* N replacing O near the interface of an amorphous SiO2 layer on amorphous InGaZnO4, 0.3 Å into the amorphous SiO2 from interface 1, at a site bonded to 1 In + 1 Si + 1 Zn: TASK (remark: one site in one model; includes a wider rearrangement of the stack; not converged with the cell's size; the same calculation in HSE06 missed its lab check) transition level above valence band of amorphous InGaZnO4 (+1/-1) 0.96 eV
* N on O's site near the interface of amorphous Al2O3 on amorphous InGaZnO4, 0.4 Å into the amorphous Al2O3 from interface 2, at a site bonded to 2 Al + 2 In: hybrid DFT (HSE06) (remark: one site in one model; includes a wider rearrangement of the stack; an unsure charge correction; this method missed its lab check) transition level above valence band of amorphous InGaZnO4 (+5/+4) 1.21 eV, transition level below conduction band of amorphous InGaZnO4 (+5/+4) 1.41 eV, transition level above valence band of amorphous Al2O3 (+5/+4) 1.07 eV, transition level below conduction band of amorphous Al2O3 (+5/+4) 4.37 eV, transition level above valence band of amorphous InGaZnO4 (+4/+2) 1.88 eV, transition level below conduction band of amorphous InGaZnO4 (+4/+2) 0.74 eV